DFT results

Calculations on magnesium technetium hydride (Mg<sub>3</sub>TcH<sub>7</sub>) (space group P6<sub>3</sub>/mmc, #194) with r²SCAN yield an electron density-of-states effective mass of 3.6 mₑ, a conduction band effective density of states N<sub>c</sub> at 300 K of 1.7e+20 cm⁻³, a CB1–CB2 separation of 0.25 eV, a valence-band hole effective mass of 4.4 mₑ, a m*<sub>DOS</sub>,h of 12 mₑ and a valence band effective density of states N<sub>v</sub> at 300 K of 1.1e+21 cm⁻³.
Calculations on KTl2UCl6 (space group C2/m, no. 12) with r²SCAN+U yield an electron density-of-states effective mass of 0.58 mₑ, a conduction band effective density of states N<sub>c</sub> at 300 K of 1.1e+19 cm⁻³, an energy offset of the next same-spin conduction band of 0.87 eV, a separation between E<sub>c</sub>↑ and E<sub>c</sub>↓ of 0.02 eV, a m*<sub>DOS</sub>,h of 22 mₑ and a valence band effective density of states N<sub>v</sub> at 300 K of 2.5e+21 cm⁻³.
Calculations on lithium formate monohydrate (CH<sub>3</sub>LiO<sub>3</sub>) with r²SCAN+rVV10 yield an electron density-of-states effective mass of 3.3 mₑ, a conduction band effective density of states N<sub>c</sub> at 300 K of 1.5e+20 cm⁻³, a CB1–CB2 separation of 0.02 eV, a valence-band hole effective mass of 11 mₑ, a m*<sub>DOS</sub>,h of 14 mₑ and a valence band effective density of states N<sub>v</sub> at 300 K of 1.4e+21 cm⁻³.
With r²SCAN+U, we obtain for zinc cobalt fluoride (ZnCoF<sub>5</sub>) (space group C2/c, #15) an electron density-of-states effective mass of 30 mₑ, a conduction band effective density of states N<sub>c</sub> at 300 K of 4e+21 cm⁻³, an energy offset of the next same-spin conduction band of 0.00 eV, a valence-band hole effective mass of 3.9 mₑ, a m*<sub>DOS</sub>,h of 11 mₑ and a valence band effective density of states N<sub>v</sub> at 300 K of 9.3e+20 cm⁻³.
Calculations on gallium chromium selenide (GaCrSe<sub>3</sub>) (space group Pnma, #62) with r²SCAN yield an electron density-of-states effective mass of 6.8 mₑ, a conduction band effective density of states N<sub>c</sub> at 300 K of 4.5e+20 cm⁻³, an energy offset of the next same-spin conduction band of 0.00 eV, a valence-band hole effective mass of 2.7 mₑ, a m*<sub>DOS</sub>,h of 2.8 mₑ and a valence band effective density of states N<sub>v</sub> at 300 K of 1.2e+20 cm⁻³.
With r²SCAN+rVV10, we obtain for SnSCNF (space group Pnma, #62) an electron density-of-states effective mass of 3.3 mₑ, a conduction band effective density of states N<sub>c</sub> at 300 K of 1.5e+20 cm⁻³, a CB1–CB2 separation of 0.00 eV, a valence-band hole effective mass of 1.2 mₑ, a m*<sub>DOS</sub>,h of 1.9 mₑ and a valence band effective density of states N<sub>v</sub> at 300 K of 6.4e+19 cm⁻³.
Calculations on VI<sub>2</sub>·2H<sub>2</sub>O (space group P-1, #2) with r²SCAN+U+rVV10 yield an electron density-of-states effective mass of 5.6 mₑ, a conduction band effective density of states N<sub>c</sub> at 300 K of 3.4e+20 cm⁻³, an energy offset of the next same-spin conduction band of 0.64 eV, a valence-band hole effective mass of 6.2 mₑ, a m*<sub>DOS</sub>,h of 5.5 mₑ and a valence band effective density of states N<sub>v</sub> at 300 K of 3.2e+20 cm⁻³.
Calculations on RbK3Cr2O8 (space group #164) with r²SCAN yield an electron density-of-states effective mass of 9.6 mₑ, a conduction band effective density of states N<sub>c</sub> at 300 K of 7.5e+20 cm⁻³, a CB1–CB2 separation of 0.04 eV, a valence-band hole effective mass of 9.5 mₑ, a m*<sub>DOS</sub>,h of 13 mₑ and a valence band effective density of states N<sub>v</sub> at 300 K of 1.1e+21 cm⁻³.
Calculations on strontium copper titanium selenide (SrCuTiSe<sub>3</sub>) (space group Cmcm, #63) with r²SCAN yield an electron density-of-states effective mass of 1.8 mₑ, a conduction band effective density of states N<sub>c</sub> at 300 K of 6.3e+19 cm⁻³, an energy offset of the next same-spin conduction band of 0.33 eV, a separation between E<sub>c</sub>↑ and E<sub>c</sub>↓ of 0.52 eV, a valence-band hole effective mass of 2.8 mₑ and a m*<sub>DOS</sub>,h of 5.6 mₑ.
With r²SCAN+U, we obtain for potassium cerium indium bromide (KCeIn<sub>2</sub>Br<sub>6</sub>) (space group R3, #146) an electron density-of-states effective mass of 33 mₑ, a conduction band effective density of states N<sub>c</sub> at 300 K of 4.8e+21 cm⁻³, an energy offset of the next same-spin conduction band of 0.00 eV, a separation between E<sub>c</sub>↑ and E<sub>c</sub>↓ of 0.85 eV, a m*<sub>DOS</sub>,h of 20 mₑ and a valence band effective density of states N<sub>v</sub> at 300 K of 2.2e+21 cm⁻³.
With r²SCAN+U, we obtain for gadolinium molybdenum oxide (GdMo<sub>5</sub>O<sub>8</sub>) (space group P2<sub>1</sub>/c, #14) an electron density-of-states effective mass of 7.6 mₑ, a conduction band effective density of states N<sub>c</sub> at 300 K of 5.2e+20 cm⁻³, an energy offset of the next same-spin conduction band of 0.00 eV, a valence-band hole effective mass of 4.4 mₑ, a m*<sub>DOS</sub>,h of 4.9 mₑ and a valence band effective density of states N<sub>v</sub> at 300 K of 2.7e+20 cm⁻³.
Calculations on Bi25GaO39 (space group P1) with r²SCAN yield an electron density-of-states effective mass of 1.6 mₑ, a conduction band effective density of states N<sub>c</sub> at 300 K of 5e+19 cm⁻³, a CB1–CB2 separation of 0.01 eV, a valence-band hole effective mass of 2.6 mₑ, a m*<sub>DOS</sub>,h of 2.5 mₑ and a valence band effective density of states N<sub>v</sub> at 300 K of 9.7e+19 cm⁻³.
Calculations on CsBeCrSe3 (space group Cmcm) with r²SCAN+rVV10 yield an electron density-of-states effective mass of 3.5 mₑ, a conduction band effective density of states N<sub>c</sub> at 300 K of 1.6e+20 cm⁻³, an energy offset of the next same-spin conduction band of 0.40 eV, a valence-band hole effective mass of 0.77 mₑ, a m*<sub>DOS</sub>,h of 1.6 mₑ and a valence band effective density of states N<sub>v</sub> at 300 K of 5.3e+19 cm⁻³.
With r²SCAN, we obtain for Ca3CrN3 (space group Cmcm) an electron density-of-states effective mass of 1.0 mₑ, a conduction band effective density of states N<sub>c</sub> at 300 K of 2.7e+19 cm⁻³, an energy offset of the next same-spin conduction band of 0.64 eV, a valence-band hole effective mass of 5.1 mₑ, a m*<sub>DOS</sub>,h of 7.4 mₑ and a valence band effective density of states N<sub>v</sub> at 300 K of 5.1e+20 cm⁻³.
With r²SCAN+rVV10, we obtain for thallium yttrium manganese selenide (TlYMnSe<sub>3</sub>) (space group Cmcm, #63) an electron density-of-states effective mass of 6.0 mₑ, a conduction band effective density of states N<sub>c</sub> at 300 K of 3.7e+20 cm⁻³, an energy offset of the next same-spin conduction band of 0.00 eV, a valence-band hole effective mass of 0.99 mₑ, a m*<sub>DOS</sub>,h of 1.9 mₑ and a valence band effective density of states N<sub>v</sub> at 300 K of 6.4e+19 cm⁻³.
With r²SCAN+rVV10, we obtain for TiKCsSeS<sub>2</sub> (space group C2/m, #12) an electron density-of-states effective mass of 6.8 mₑ, a conduction band effective density of states N<sub>c</sub> at 300 K of 4.5e+20 cm⁻³, a CB1–CB2 separation of 0.77 eV, a valence-band hole effective mass of 2.7 mₑ, a m*<sub>DOS</sub>,h of 5.6 mₑ and a valence band effective density of states N<sub>v</sub> at 300 K of 3.3e+20 cm⁻³.